DFT results

orthorhombic GaMgBO4 [Cmcm, No. 63] by DFT (r2SCAN) → nearest neighbours (B–O) 1.46 Å, nearest neighbours (Ga–O) 1.84 Å, nearest neighbours (Mg–O) 2.06 Å
neighborite (MgNaF3) by DFT (r2SCAN) → bulk over shear modulus 1.66, longitudinal sound speed 6.72 km/s, transverse sound speed 3.88 km/s, mean sound speed 4.31 km/s, Debye temperature 575 K, minimum lattice thermal conductivity 1.6 W/(m K)
Cs3Y2NpTe6 [C2/m] by r2SCAN+rVV10 → electron mass (along b) 0.44 m_e, electron mass (along a) 0.45 m_e, electron mass (normal to the ab plane) 0.63 m_e
monoclinic PaCe2Cs3Se6 [C2/m, No. 12] by r2SCAN+rVV10 → volume 34.3 Å³ per atom
cubic InPdNiSc [F-43m, No. 216] by DFT (r2SCAN) → formation energy -0.64 eV per atom
hexagonal La10Ge3Bi3 [P-62m, No. 189] by DFT (r2SCAN) → electrons per atom (filled shells, La 5d) 2.1, band centre from the Fermi level (filled shells, La 5d) -1.53 eV, electrons per atom (filled shells, La 4f) 0.1, band centre from the Fermi level (filled shells, La 4f) -1.30 eV, electrons per atom (filled shells, Ge 4s) 1.4, band centre from the Fermi level (filled shells, Ge 4s) -7.70 eV
β-Zn2SeO3Cl2 by r2SCAN+rVV10 shifted to the HSE06 gap → refractive index at long wavelengths 1.78, electronic permittivity 3.19, refractive index at 589 nm 1.81, birefringence at long wavelengths 0.069, birefringence at 589 nm 0.073, Abbe number 39; vs experiment: Zn2SeO3Cl2 (sophiite, Pccn): refractive index 1.709 (at 589 nm, least principal value)
tetragonal Bi4CuRh3Sr2 [P-4m2, No. 115] by r2SCAN+rVV10 → electrons per atom (filled shells, Rh 4d) 8.6, band centre from the Fermi level (filled shells, Rh 4d) -2.11 eV, electrons per atom (filled shells, Cu 3d) 9.8, band centre from the Fermi level (filled shells, Cu 3d) -3.04 eV, electrons per atom (filled shells, Bi 6s) 1.7, band centre from the Fermi level (filled shells, Bi 6s) -11.39 eV